DFT-HSE06 gives substitutional Nb on the W site in calcium tungstate (CaWO4) (C2/c) (1 in 4) (remark: doubtful: it includes the strain energy of another functional's geometry) a substitution energy of 1.08 eV. r2SCAN+D3(BJ)-ATM gives substitutional N on the O site (next to 6 Cd) in ordered Cd0.8Hg0.2O (C2/m) (1 in 15) a substitution energy of 4.76 eV. rev-vdW-DF2 gives substitutional Cl on the Se site in Sb2S2Se (R3m) (1 in 7) a substitution energy of -0.22 eV. DFT-HSE06 gives substitutional Ni on the Si site in wurtzite-stannite copper zinc silicon selenide (1 in 4) (remark: doubtful: it includes the strain energy of another functional's geometry) a substitution energy of 1.79 eV. DFT (LDA) predicts that substitutional Bi on the W site (next to 5 S and 1 Te) in a sheet of ordered WS1.5Te0.5 (1 in 12) (remark: doubtful: it includes the strain energy of another functional's geometry) has a substitution energy of 5.04 eV. BEEF-vdW predicts that substitutional Y on the Zr site in Zr6GaBi (Pm-3) (1 in 24) (remark: doubtful: it includes the strain energy of another functional's geometry) has a substitution energy of 0.24 eV. r2SCAN+D4 gives substitutional Al on the B site (site 5 of 5) in SrCaH2B5O10Cl (P1) (1 in 10) (remark: doubtful: it includes the strain energy of another functional's geometry) a substitution energy of -0.11 eV. r2SCAN+rVV10 gives substitutional I on the S site (site 3 of 3) in hexagonal gallium(III) sulfide (P61) (1 in 18) a substitution energy of 1.83 eV. DFT (LDA) predicts that substitutional Ca on the Nb site in niobium tetratelluride (NbTe4) (C2/c) (1 in 6) (remark: doubtful: it includes the strain energy of another functional's geometry) has a substitution energy of -0.82 eV. BEEF-vdW predicts that a Cu substitutional in diamond cubic tin (1 in 32) (remark: doubtful) has a substitution energy of 1.13 eV. MACE-MPA-0 (machine-learned potential) gives substitutional Mn on the Si site in Cr3Si-type trimolybdenum silicide (1 in 8) a substitution energy of 1.13 eV. DFT-PBEsol gives substitutional Cu on the Zn site in La2Rh3Zn (R-3m) (1 in 4) a substitution energy of 0.57 eV. DFT-HSE06 gives substitutional Pb on the Sn site in Pt2Sn3 (R-3c) (1 in 18) a substitution energy of 0.47 eV. DFT-r2SCAN predicts that substitutional Cu on the Nb site (site 2 of 2) in niobium diselenide (NbSe2) (P63/mmc) (1 in 12) (remark: doubtful: it includes the strain energy of another functional's geometry) has a substitution energy of 3.96 eV. MS-PBEl gives Cl substituting for Se (site 2 of 2) in Pb8SSe6Te (Cmmm) (1 in 12) (remark: doubtful: it includes the strain energy of another functional's geometry) a substitution energy of -0.04 eV. vdW-DF gives substitutional O on the S site in ordered Cs1.5Rb0.5S (P-4m2) (1 in 16) (remark: doubtful: it includes the strain energy of another functional's geometry) a substitution energy of 0.69 eV. DFT-PBEsol gives substitutional Cu on the Au site in Sr2Au (I4/mcm) (1 in 8) a substitution energy of 1.65 eV. PET-OMAD-S (machine-learned potential) gives Cd substituting for Zn (next to 4 Hf, 4 Y and 3 Zn) in Y2Hf3Zn2 (R3m) (1 in 8) a substitution energy of 0.26 eV. DFT-HSE06 gives Cl substituting for Te in Y6RhTe2 (P31m) (1 in 6) a substitution energy of 1.02 eV. DFT-PBEsol gives substitutional Pb on the Ga site in ordered In0.5Ga0.25Al0.25As (I-42m) (1 in 5) (remark: doubtful) a substitution energy of 1.24 eV. DFT-r2SCAN gives substitutional Ga on the In site (site 2 of 3) in Cu4In3Sn (Pmm2) (1 in 12) a substitution energy of 0.13 eV. SevenNet-l3i5 (machine-learned potential) gives Al substituting for Ga (next to 4 N) in Ga2NP (R3m) (1 in 16) a substitution energy of -1.62 eV. r2SCAN+SOC predicts that substitutional Sc on the Pt site in orthorhombic platinum silicide (1 in 16) has a substitution energy of 0.46 eV. DFT-r2SCAN predicts that Ta substituting for Hf in HfNbZn2 (P4/mmm) (1 in 8) has a substitution energy of 0.36 eV. vdW-DF3-opt1 predicts that substitutional Hf on the Zr site (8-fold site) in Zr5Si3N (P63/mcm) (1 in 20) (remark: doubtful: it includes the strain energy of another functional's geometry) has a substitution energy of 0.09 eV. DFT-PBEsol predicts that substitutional Ni on the Nb site (6-fold site) in Nb3Si2 (P4/mbm) (1 in 18) has a substitution energy of 1.34 eV. DFT-HSE06 predicts that substitutional Al on the Si site in TiSi2C3 (Imm2) (1 in 10) (remark: doubtful: it includes the strain energy of another functional's geometry) has a substitution energy of 1.99 eV. DFT-PBEsol predicts that substitutional Si on the Ga site (site 3 of 5) in In2Ga5P3Sb4 (P1) (1 in 15) (remark: doubtful) has a substitution energy of 1.06 eV. DFT-r2SCAN predicts that substitutional Mn on the Si site in C40 chromium disilicide (1 in 18) has a substitution energy of 0.86 eV. DFT-PBEsol predicts that substitutional Hf on the Ca site (10-fold site) in Ca3SiO (Imma) (1 in 18) has a substitution energy of 1.84 eV. DFT-HSE06 predicts that substitutional In on the Zn site in zinc silicate phase II (1 in 12) (remark: doubtful: it includes the strain energy of another functional's geometry) has a substitution energy of 2.25 eV. PET-OMat-S+D3(BJ) (machine-learned potential) gives substitutional As on the P site (site 2 of 5) in SbP5 (Cm) (1 in 30) a substitution energy of 0.05 eV.